Computed values

MACE-MPA-0 (machine-learned potential) gives a neutral Hg-on-S antisite (site 1 of 4) in HgZn5S4Se2 [P1] (24-atom cell, from the pure elements) a formation energy of 3.3 eV.

PBEsol gives AuBa4Rh2Zn [P-6m2, No. 187] (remark: without LO-TO splitting) a highest zone-center phonon frequency of 184 cm⁻¹.

vdW-DF-cx gives the (10-10) surface of Al3Au2Hf3Rh [P-62m, No. 189] (11.5 Å slab) a work function of 3.3 eV.

r²SCAN predicts that the (10-10) surface of AuBaPd2 [R-3m, No. 166] (6.7 Å slab) has a work function of 3.2 eV.

HSE06 gives a neutral missing Sr atom in AuSi2SrZn [I-4m2, No. 119] (25-atom simulation cell, with respect to the elemental phases) (remark: doubtful: it includes the strain energy of another functional's geometry) a formation energy of 3.5 eV.

r²SCAN+rVV10 gives Ge2Mg2SSe2Te3 [Cm, No. 8] (remark: doubtful: it includes the strain energy of another functional's geometry) a formation energy of -0.5 eV per atom.

HSE03+SOC gives CLiNS [Pnma, No. 62] a calculated widest gap near the Fermi level of 4.582 eV and a calculated gap between filled and empty levels of 4.582 eV.

r²SCAN+rVV10 gives Br substituting for Se (next to 1 Mo and 2 W) in W2TiMoSe8 [Pmm2] (1 in 16) a density of states within about 0.4 eV of the Fermi level of 0.340 states/eV per atom.

LDA gives a two-dimensional structure of SSb2SeTe [Cm, No. 8] (2-layer) (remark: doubtful) an ionization potential of 5.6 eV.

rigid-ion Morse (force field) gives BaSrSnO4 [Cmcm] a transverse speed of sound in a polycrystal of 2.911 km/s and an elastic Debye temperature of 385.8 K.

r²SCAN predicts that the (001) surface of Ca3RhSr [P-1, No. 2] (21.1 Å slab) has a work function of 2.6 eV.

HSE06 gives the (110) surface of Co3CuPt4 [P4/mmm, No. 123] (9.5 Å slab) (remark: doubtful: it includes the strain energy of another functional's geometry) a surface energy of 1.7 J/m².

LDA gives Zn substituting for Ga in Co2GaZr5 [I4/mcm, No. 140] (on 1 of 4 sublattice sites) (remark: doubtful: it includes the strain energy of another functional's geometry) a substitution energy of 0.9 eV.

r²SCAN gives a neutral missing Ba atom in BaFeNiP2 [C2, No. 5] (30-atom simulation cell, with respect to the elemental phases) a formation energy of 3.1 eV.

HSE06 predicts that Ba2Fe2O9PbSr [P-3m1, No. 164] has a calculated band gap of 0.0 eV.

WC predicts that Ca2IrRuSn4 [Pm, No. 6] has a density of states within about 0.4 eV of the Fermi level of 0.483 states/eV per atom.

rev-vdW-DF2 predicts that a two-dimensional structure of I3Y [R-3, No. 148] (1-layer-thick film) has a calculated band gap of 2.9 eV.

SevenNet-l3i5 (machine-learned potential) gives the (100) surface of Al2SmZn2 [I4/mmm, No. 139] (6.2 Å slab) (remark: not the ground state) a surface energy of 1.0 J/m².

r²SCAN+SOC predicts that Ir substituting for Ti in L12 Pt3Ti (on 1 of 8 sublattice sites) (remark: doubtful) has a density of states within about 0.4 eV of the Fermi level of 0.620 states/eV per atom.

PET-OMat-S (machine-learned potential) gives the (110) surface of Hf2MnIr [P4/mmm] (6.7 Å film) a surface energy of 2.1 J/m².

HSE06 gives MgPRb [P4/nmm, No. 129] a hole mass (harmonic mean over directions) of 0.710 m_e.

PBEsol+D3(BJ) predicts that the (111) surface of Ge3Pu [Pm-3m, No. 221] (9.7 Å slab) (remark: not the ground state; doubtful: it includes the strain energy of another functional's geometry) has a surface energy of 1.8 J/m².

HSE12 predicts that Al2AsGaInP3 [Pm, No. 6] (remark: doubtful: it includes the strain energy of another functional's geometry) has an energy of mixing from InGa3P3As and InAl3P3As in the Pm structure of -2.075 meV/atom.

r²SCAN+SOC predicts that the (110) surface of Li4O5U [I4/m, No. 87] (4.7 Å slab) (remark: doubtful: it includes the strain energy of another functional's geometry) has a surface energy of 0.6 J/m².

PBEsol gives the (100) surface of CaMgP [I4/mmm, No. 139] (6.1 Å slab) a work function of 3.4 eV.

HISS predicts that Pb substituting for Si (4-fold site) in benitoite-type BaO9Si4 (on 1 of 8 sublattice sites) has a calculated widest gap near the Fermi level of 4.935 eV and a calculated gap between filled and empty levels of 4.935 eV.

PET-OMat-S (machine-learned potential) predicts that a neutral Au-on-U antisite in UAu2Al2 [Cmme] (30-atom cell, from the pure elements) (remark: not the ground state; doubtful) has a formation energy of 1.1 eV.

AM05 predicts that Cu substituting for Ru in Nb4VRu [P4/mmm] (1 in 4) (remark: doubtful: it includes the strain energy of another functional's geometry) has a substitution energy of 1.6 eV.

HSE06 gives a neutral missing Nb atom in ordered Ta0.75Nb0.25P [Imm2, No. 44] (32-atom simulation cell, with respect to the elemental phases) (remark: doubtful: it includes the strain energy of another functional's geometry) a formation energy of 5.4 eV.

HSE12s predicts that the (10-10) surface of Hf6GeAs2 [P-62m] (18.7 Å film) has a density of states within about 0.2 eV of the Fermi level of 0.457 states/eV per atom.

HSE06 predicts that InAlSe2 [I4/mcm] has a density of states within about 0.4 eV of the Fermi level of 0.092 states/eV per atom.

PBEsol predicts that Ag substituting for Pd in BaGe2PdRh [I-4m2, No. 119] (on 1 of 5 sublattice sites) has a density of states within about 0.4 eV of the Fermi level of 0.658 states/eV per atom.